When the product complex of the gas-phase silylation Rh(acac)(cod) + SiHCl3 → Rh(SiCl3)(cod) + Hacac (singlet; Hacac: acetylacetone (enol), acac: acetylacetonate, cod: 1,5-cyclooctadiene) is calculated with ωB97X-D3(BJ), the Rh-O distance (bond that the reaction breaks) is 2.14 Å, the Rh-O Mayer bond order (bond that the reaction breaks) is 0.17, the H-Si distance (bond that the reaction breaks) is 4.13 Å, the H-Si Mayer bond order (bond that the reaction breaks) is 0.00, the Rh-Si distance (bond that the reaction forms) is 2.30 Å and the Rh-Si Mayer bond order (bond that the reaction forms) is 0.90.

We ran ωB97X-D3(BJ) on the gas-phase ligand exchange Rh(hfac)(CO)2 + BH3 → RhH(CO)2 + BH2OC(CF3)(CHC(CF3)(O)) (hfac: hexafluoroacetylacetonate) and found that its Rh-O distance (reacting bond in the first reactant) is 2.05 Å, its Rh-O Mayer bond order (reacting bond in the first reactant) is 0.74, its Hirshfeld charge on the Rh in the first reactant is 0.25 e, its B-H distance (reacting bond in the second reactant) is 1.20 Å, its B-H Mayer bond order (reacting bond in the second reactant) is 0.98 and its Hirshfeld charge on the B in the second reactant is 0.18 e.